Q: What does HISS give for the (010) surface of FeBi2F8 (C2/m) (11.0 Å film)?
A: The ionization energy is 6.9 eV.